MACE-MPA-0 (machine-learned potential) gives HfSiO4 (space group P2_1/m) a heat of formation of -3.16 eV atom⁻¹. Experiment gives HfSiO4 (hafnon (zircon structure), I41/amd) a formation enthalpy of -2050.6 kJ/mol (298 K, drop solution calorimetry).
PBEsol predicts that ordered W0.5Mo0.5Ge0.5Si1.5 (space group Amm2) has a DOS near EF (about ±0.4 eV) of 0.154 states/eV per atom.
PET-OMat-S (machine-learned potential) gives a lanthanum dopant on a titanium site in P-Ti3AlC (1 in every 24 substituted) a substitution energy of 3.24 eV.
SevenNet-l3i5 (machine-learned potential) gives the (100) facet of In3P2As (space group I-4m2) (4.3 Å thick film) a γ_surf of 0.44 J m-2.
PBE+D3(BJ) gives CdZn2In2O6 (space group R3m) a heat of formation of -1.37 eV atom⁻¹.
r2SCAN+rVV10 predicts that a free-standing 2D crystal of GeBiSbTe4 (space group R3m) (1L) (remark: doubtful: it includes the strain energy of another functional's geometry) has a heat of formation of -0.09 eV atom⁻¹.
PW91 predicts that RbLi4La (space group P6/mmm) has a calculated band gap Eg of 0.00 eV.
PBE predicts that a tungsten dopant on a hafnium site (site 1 of 2) in ordered Hf0.75Ti0.25N (space group Cmmm) (8.33% W doping) has a unit-cell edge length a of 6.292 Å, a b-axis lattice constant of 8.926 Å, a lattice constant c of 3.167 Å, a mean dopant–neighbour distance over the 6 closest atoms of 2.255 Å and a relative change in mean atomic volume of -0.932 %.